Task: estimate the rev-vdW-DF2 result for atomic P on the N-terminated ε-TaN(10-11) surface (1.2 × 10¹⁴ P atoms/cm², lowest-energy position) (remark: this method missed its lab check on pure metals).
Answer: P chemisorption energy (gas ref. PH$_3$ − 3/2 H$_2$, exothermic negative) -2.10 eV

Task: estimate the r2SCAN ΔSCF on r2SCAN+rVV10 geometries result for an O atom (bonded to H and C, and to Ti of the surface) of intact adsorbed BuOH on hydroxylated (001) surface of anatase TiO$_2$ with 4.7 terminal OH groups per nm² (coverage 0.78 × 10¹⁴ cm⁻²) (remark: the real surface's full reconstruction is left out).
Answer: BE(O 1s) relative to E$_{vac}$ of the surface prior to adsorption (single-line experimental calibration) 539.08 eV, O 1s relative binding energy (substrate line set to zero) 3.43 eV, initial-state O 1s chemical shift referenced to the substrate signal 1.46 eV and final-state (screening) contribution to the O 1s binding energy shift from the substrate line 1.97 eV

Q: What does transition-state theory with Eckart tunneling on PW6B95-D3(BJ)//ωB97X-D3(BJ) give for the gas-phase abstraction ReCl5 + CH3 → ReCl4 + CH3Cl (remark: not checked against measurements; strong spin-orbit coupling is left out)?
A: The log₁₀[k$_∞$(100 °C)/(cm³ molec⁻¹ s⁻¹)] is -11.7, the log₁₀[k$_∞$(200 °C)/(cm³ molec⁻¹ s⁻¹)] is -11.7, the log₁₀[k$_∞$(300 °C)/(cm³ molec⁻¹ s⁻¹)] is -11.7 and the log₁₀[k$_∞$(400 °C)/(cm³ molec⁻¹ s⁻¹)] is -11.7.

Q: What does BEEF-vdW on rev-vdW-DF2 geometries give for an ordered monolayer of the carboxylic acid C3H6O2 (R-COOH → RCOO* + ½ H2, R = ethyl) on clean NiAl(110) surface (coverage 3.46 molecules nm⁻², 2 per surface cell) (remark: this kind of calculation missed its lab check; such changes were mostly too negative)?
A: The work function change upon coating is -1.63 eV.

Task: estimate the HSE06 on r2SCAN geometries result for a Ga atom (bonded to 5 O; 3.01 Å from the defect) at an O vacancy (charge +2; the missing O was bonded to 3 Ga and 1 Zn; nearest metals Ga at 2.1 Å, Ga at 2.3 Å, Ga at 2.3 Å, Zn at 2.4 Å and Ga at 3.0 Å) in non-crystalline In–Ga–Zn oxide with [In]:[Ga]:[Zn] = 1:3:2 (remark: such values missed their lab check; a learned potential made the glass).
Answer: ⁷¹Ga quadrupole coupling constant (C_Q) -21.5 MHz

Q: What does r2SCAN+rVV10 give for a short-circuited TiN(111)/Hf$_{0.5}$Zr$_{0.5}$O$_2$(001)/TiN(111) capacitor with a polar Pca2_1 film and Ti-terminated electrodes (8 cation planes thick, ordered alloy, rock-salt TiN strained to fit the film, single domain, polarization counted from cubic fluorite, with Si in place of all the outermost cations at its top interface, polarized toward the top interface, at the interface that the polarization points away from) (remark: not checked against measurements; an interface reacted)?
A: The Hf(film)–Ti(electrode) contacts per unit interface area is 12.6 per nm², the shortest contact distance between film Hf and electrode Ti atoms is 2.94 angstrom and the mean contact distance d(Hf_film–Ti_electrode) is 3.40 angstrom.

Task: estimate the r²SCAN result for a Zn atom (neighbours O at 1.88, 1.93, 1.99 and 2.07 Å; nearest metal Zn at 2.63 Å) in amorphous gallium zinc oxide with an atomic Ga:Zn ratio of 1:1 (quenched sample no. 3, free of defects) (remark: not checked against measurements; a learned potential made the glass).
Answer: initial-state chemical shift of the Zn 1s binding energy from its mean in the defect-free film 0.03 eV

Q: What does HSE give for a Ni-for-Al substitution in cubic Al$_8$SbAs$_7$ [F$\bar{4}$3m, no. 216] (ordered alloy, 16e site, first shell of 3 As and 1 Sb atoms, mean neighbour distance 2.49 Å) (remark: this method missed its lab check)?
A: The maximum stable charge state is 0.00 e and the lowest stable charge state q is -1 e.

Task: estimate the DD-r2SCAN result for Ga on Al's site next to a vacancy of Al in wurtzite AlN [P63mc] (net spin 2 μB at charge -1 and 1 μB at charge -2) (remark: such values missed their lab check).
Answer: free-to-bound emission linewidth at 0 K (electron capture in charge state -1) 0.56 eV and luminescence band width at 0 K for capture of a hole by the defect with charge -2 0.52 eV

Q: What does r2SCAN with half a core hole give for an O atom (of a hydroxyl; neighbours Zn at 2.05 Å (which has 4 O), Zn at 2.10 Å (5 O), In at 2.30 Å (6 O); H at 0.969 Å; 0.97 Å from the defect) at interstitial H (charge +1; as a hydroxyl; nearest metals Zn at 2.4 Å, Zn at 2.5 Å, Zn at 2.6 Å, Zn at 2.7 Å and In at 2.7 Å) in amorphous indium zinc oxide with an atomic In:Zn ratio of 1:2 (1 eV broadening applied, energy calibrant: measured ZnO peak) (remark: not checked against measurements; a learned potential made the glass)?
A: The peak absorption cross section at the oxygen K edge (1st peak out of 4) is 1.08 Mb, the O K-edge XANES peak height (absolute cross section, 2nd of 4 peaks) is 1.26 Mb, the O K-edge NEXAFS cross section at the 3rd of 4 maxima is 0.65 Mb and the photoabsorption cross-section σ at O K-edge peak 4 of 4 is 0.62 Mb.

Task: estimate the r2SCAN-D4/SMD//B3LYP-D4 result for the aqueous cleavage of the Al-N bond of Al(NH2)2(NH3)-NHAl(NH2)2(NH3) (a cluster model of AlN) by acid hydrolysis with H3O⁺ (3 further explicit waters, etchant at 1 mol/L, hydrolysis) (remark: this method missed its lab check; the change with temperature is unreliable; the metal has fewer neighbors than in many solids, so may react far more easily than its film; the metal may hold too few waters; ωB97M-V's barriers on metals are below measured ones; forms with a further bridge, which can be much lower, were left out).
Answer: log10(k$_{Eyring}$/s⁻¹) per bond at 80 °C with 1 mol/L etchant 5.1 and log10(k$_{Eyring}$/s⁻¹) per bond at 160 °C with 1 mol/L etchant 6.6

Task: estimate the HSE result for interstitial H near the Al$_2$O$_3$/InAs(001) interface, the InAs being In-terminated (7.1 Å into the InAs from interface 1, the upper cation-terminated (001) face of InAs against Al2O3, bonded to 1 As at charge +1, bonded to 1 In at charge -1) (remark: one site in one model; its depth differs with its charge; this method missed its lab check).
Answer: effective correlation energy U_eff at charge state 0 -0.85 eV

Q: What does r2SCAN ΔSCF give for Ge on Si's site next to a vacancy of C in 4H-SiC [P63mc] (4H polytype, charge -2, on the C site with 4 Si at 1.89 Å and the Si site with 4 C at 1.89 to 1.90 Å, atom: Ge with 3 C at 2.00 to 2.04 Å and 1 Si at 2.55 Å, part of the defect) (remark: such values missed their lab check)?
A: The ΔE$_B$(Ge 2p) relative to Ge_Si (q = 0) is -1.78 eV, the initial-state component of the Ge 2p XPS chemical shift, referenced to germanium substituting for silicon in the 0 charge state is -1.52 eV and the final-state screening term in ΔE$_B$(Ge 2p) relative to Ge_Si(q = 0) is -0.26 eV.

Task: estimate the r2SCAN+rVV10 result for TiO$_2$-terminated tetragonal SrTiO$_3$(001), initially clean, with 9.9 HCl nm⁻² adsorbed (1.21 nm² surface cell) (remark: a rebuilt layer, which a real surface needn't reach).
Answer: initial-state mean Bader charge of the surface titanium atoms that go on to bond 1 added Cl 2.29 e, mean net atomic charge (Bader) after modification, surface Ti with 1 added Cl neighbours 2.31 e, average backbond length to O before the modification for surface Ti bound to 1 of the added Cl (intact backbonds only) 1.929 angstrom and avg. Ti-O back bond length, modified surface, intact bonds, surface Ti with 1 added Cl 1.973 angstrom

Q: What does r2SCAN+rVV10 give for tetragonal Hf$_{0.5}$Zr$_{0.5}$O$_2$:Sc,P (P42/nmc, 6.25% Sc and 6.25% P relative to all cations) (zero pressure, one Hf$_{14}$Zr$_{14}$Sc$_2$P$_2$O$_{64}$ SQS) (remark: the tetragonal cell is distorted, and is tetragonal only on average)?
A: The average AIM (Bader) charge of Sc is 2.14 e, the average AIM (Bader) charge of Hf is 2.73 e, the average AIM (Bader) charge of Zr is 2.70 e, the average AIM (Bader) charge of P is 3.87 e and the average AIM (Bader) charge of O is -1.38 e.

Task: estimate the r2SCAN ΔSCF on r2SCAN+rVV10 geometries result for a Si atom (bonded to O and 3 C) of intact adsorbed SiMe3(OH) on pristine Ir(111) (coverage 0.98 × 10¹⁴ cm⁻²) (remark: its lab check passed, but had no case like this).
Answer: Si 2p3/2 core-level binding energy (CLBE, Fermi-level reference, aligned to one measured peak) 100.92 eV

Q: What does TASK give for a V_O + SH complex near the a-SiO$_2$/a-InGaZnO$_4$ interface (within non-crystalline InGaZnO$_4$, 1.3 Å from interface no. 1) (remark: one site in one model; one charge is only metastable; the glass itself may hold the carrier; the passivant doesn't stay bonded at the defect; includes a wider rearrangement of the stack; the same calculation in HSE06 missed its lab check)?
A: The thermodynamic charge-state transition energy (+2/+1) measured from the valence band top of amorphous InGaZnO$_4$ is -0.20 eV.

Task: estimate the r2SCAN ΔSCF on r2SCAN+rVV10 geometries result for an F atom (bonded to W; F-W 1.84 Å; one of 2 alike) of intact adsorbed WF6 on bare GaN(10-10) (coverage 1.01 per nm²) (remark: not checked against measurements; partly dissociated, with a bond stretched by over 18%; less sure, as electrons probably drifted into a level that the hole pulls down).
Answer: F 1s binding energy minus that of F bonded to W in gaseous WF$_6$ -3.15 eV and final-state contribution to the F 1s core-level shift relative to F bonded to W in gas-phase WF$_6$ -1.90 eV

Q: What does rev-vdW-DF2 give for a 5-atom Nb cluster on α-cristobalite SiO2(101) with 4.9 F per nm² (lowest form found, unreacted with the surface) (remark: the same calculation in r2SCAN+rVV10 missed its lab check; rests on an intact structure that is metastable against reacting with the surface; the program warned about an electronic state)?
A: The energy released per atom on forming the adsorbed cluster from free gas-phase atoms (positive if exothermic) is 4.56 eV.

Task: estimate the harmonic transition-state theory on RPBE//rev-vdW-DF2 result for the reaction CoO(iPr-amd)* → Co(iPr-amd)* + O* on Co(0001) (iPr-amd: N,N'-diisopropylacetamidinate) (remark: the barrier may be far too high, as the path may not begin at the reactant's lowest pose).
Answer: log10 of the forward rate constant in s⁻¹ at 200 °C 10.2, log10 of the forward rate constant in s⁻¹ at 300 °C 10.9, log10 of the forward rate constant in s⁻¹ at 400 °C 11.3 and 300 °C reverse rate constant per site at unit coverages, log10(k/s⁻¹) 11.9

Q: What does PBEsol ΔSCF on r2SCAN geometries give for a defect pair of a N-for-P substitution and a P monovacancy in zinc-blende InP (charge +1, atom: In with 1 N at 2.18 Å and 2 P at 2.53 to 2.54 Å, 2.2 Å from the defect) (remark: such values missed their lab check, which had only other elements; one k-point can split like atoms by about 0.3 eV; less sure, as charge may have moved towards the hole)?
A: The In 3d binding energy shift with respect to the pristine bulk is 0.79 eV.

Task: estimate the r²SCAN result for ZnTe (F-43m) with Li replacing 3.12% of the Zn atoms (5.6×10²⁰ cm⁻³) (neutral dopants in a periodic supercell, lattice constants fixed at the undoped r2SCAN+rVV10 values, without SOC) (remark: not checked against measurements).
Answer: impurity scattering potential for holes (rms matrix element times cell volume) at q = 0.52 Å⁻¹ and 0.21 eV from the valence band edge 28 eV Å³

Task: estimate the HSE06 on r2SCAN geometries result for an O atom (bonded to 3 In; 3.48 Å from the defect) at an O vacancy holding one H (charge -1; as H on metal; the missing O was bonded to 1 In, 1 Ga and 1 Zn; nearest metals Ga at 1.5 Å, Zn at 1.9 Å, In at 2.0 Å, Zn at 3.4 Å and Zn at 3.7 Å) in non-crystalline In–Ga–Zn oxide with [In]:[Ga]:[Zn] = 2:1:2 (remark: such values missed their lab check; a learned potential made the glass; it may ionize in a larger cell; metals trap two of the electrons, and in HSE06 such forms are almost never as stable as charge +1).
Answer: electric quadrupole coupling constant C_Q of the O-17 nucleus 4.19 MHz

Task: estimate the r2SCAN+rVV10 result for a surface Hf atom (bonded to 6 O, and to O of the adsorbate; 1.1 Å below the adsorbate-free surface's top heavy atom) beside intact adsorbed MeOH on monoclinic HfO$_2$(001) hydroxylated to 7.6 bridged OH groups/nm² (coverage 0.95 × 10¹⁴ cm⁻²).
Answer: shortest Hf-O bond distance 1.98 angstrom, d$_{max}$(Hf–O) 2.24 angstrom and distance from surface Hf to the bonded O atom of the adsorbate 2.36 angstrom

Q: What does optB88-vdW//rev-vdW-DF2 give for Al(CH$_3$CH(CH$_2$)CH$_3$)(CH$_2$CHCH$_2$) on the Al-terminated Ni$_2$Al$_3$(10$\bar{1}$1) surface (remark: the same calculation in rev-vdW-DF2 missed its lab check)?
A: The formation energy relative to Al(s), CH$_4$(g) and H$_2$(g) is 3.71 eV.

Q: What does HSE06-D3(BJ)//r2SCAN+rVV10 give for the etch step *OH + *OH → *O + H2O(g) (H2O forming from OH and a neighbouring OH; once the site has reacted with 2 HF) on clean bixbyite-type In$_2$O$_3$(111) (1.78 nm² surface cell)?
A: The theoretical electronic band gap of the thin slab in the transition structure, with surface states included is 2.35 eV, the theoretical gap between the highest occupied and lowest unoccupied levels of the thin slab, surface states included, after the step and loss of any gaseous product is 2.31 eV, the vacuum-aligned highest occupied level of the product slab, free of gaseous products is -7.44 eV and the lowest unoccupied energy level of the slab relative to vacuum after the reaction step and removal of any gaseous product is -5.13 eV.

Task: estimate the rev-vdW-DF2 result for the band of the rock of CH3 bonded to two Rh (2 modes per cell) at the reacting site after the step OMe* → O* + CH3* (earlier: OMe is adsorbed alone) on bare Rh(111) (1.0 nm² cell) (remark: such values missed their lab check in r2SCAN+rVV10; the product may have lower forms).
Answer: intensity-weighted average harmonic wavenumber 639 cm-1

Q: What does DD-PBE0 on HSE06 geometries give for a defect pair of a Cl-for-O substitution and interstitial F in monoclinic ZrO$_2$ (charge +1, spin 1/2, on the O site with 3 Zr at a mean 2.09 Å, about C1 symmetry, nucleus: Zr with 7 O at 2.06 to 2.26 Å, 2.26 Å from the atom with the most spin) (remark: this charge is never the stable one; the isotropic part is numerically unsure by about 3 MHz; the isotropic part lacks core polarization)?
A: The a$_{iso}$(⁹¹Zr) is 7.35 MHz.

Task: estimate the r²SCAN result for a defect pair of a Mg-for-Ga substitution and a S-for-As substitution in zinc-blende GaAs (charge 0, atom: As with 3 Ga at 2.42 to 2.43 Å and 1 Mg at 2.55 Å, 2.5 Å from the defect).
Answer: net Bader charge on As in the ground state -0.93 e and Δq$_{Bader}$(As) relative to the pristine bulk -0.26 e

Q: What does optB88-vdW//rev-vdW-DF2 give for the reaction MoOCl4* → MoCl4* + O* on Mo(321) precovered with 5.4 Al per nm² (1.11 nm² cell) (remark: the same calculation in rev-vdW-DF2 missed its lab check on clean surfaces' barriers; the clean surface's value is doubtful)?
A: The change in apparent activation energy relative to the clean surface, both measured from the gas phase is 1.67 eV.

Q: What does r2SCAN+rVV10 give for a free-standing Hf$_{0.5}$Zr$_{0.5}$O$_2$ slab (parent phase: monoclinic P21/c, orientation: (110), cation layers: 8) (interleaved Hf and Zr planes, top and bottom surfaces each with 1 HF adsorbed per 38 Å² cell) (remark: not checked against measurements; sensitive to the arrangement of H)?
A: The mean nearest-neighbor cation–anion distance in cation layer 7 from the face with higher E$_{vac}$ is 2.139 angstrom and the mean nearest-neighbor cation–anion distance in cation layer 8 from the face with higher E$_{vac}$ is 2.080 angstrom.

Task: estimate the r2SCAN-D4//ωB97X-D3(BJ) result for the gas-phase abstraction Co(EtCp)2 + H → Co(cyclo[C(CHCH3)CHCHCHCH])(EtCp) + H2 (remark: the same calculation in ωB97M-V missed its lab check on activation energies).
Answer: transition-state enthalpy relative to the separated reactants at 298 K for the triplet pathway -19.9 kJ/mol